hexagonal AlN (P63mc) with S substituting for 6.25% of the N atoms (3.0×10²¹ cm⁻³), periodic dopants in charge state q = 0, undoped lattice parameters from r2SCAN, w/o SOC by TASK on r2SCAN geometries (remark: not checked against measurements) -> calculated majority-spin in-gap impurity band centroid above the valence band edge 3.58 eV, calculated E_min − E_VBM for the majority-spin impurity band in the gap 3.06 eV, calculated in-gap impurity band (IB) upper edge for majority spin (VBM = 0) 3.84 eV, filling fraction of the dopant-induced majority-spin band in the gap 100 %, proportion of the impurity-induced majority-spin gap states residing on sulfur 1 %, total projected weight on S's neighbors of the in-gap impurity states in the majority spin channel 37 %
Al-site-doped AlSb (F-43m) with 5.4×10²⁰ Ge atoms per cm³ (3.12% of that sublattice), periodic impurity array (q = 0), undoped r2SCAN+rVV10 latt. params., w/o SOC by r2SCAN meta-GGA (remark: not checked against measurements) -> calculated majority-spin in-gap impurity band centroid above the valence band edge 1.13 eV, calculated E_min − E_VBM for the majority-spin impurity band in the gap 0.75 eV, calculated in-gap impurity band (IB) upper edge for majority spin (VBM = 0) 1.24 eV, filling fraction of the dopant-induced majority-spin band in the gap 63 %, proportion of the impurity-induced majority-spin gap states residing on germanium 20 %, total projected weight on Ge's neighbors of the in-gap impurity states in the majority spin channel 49 %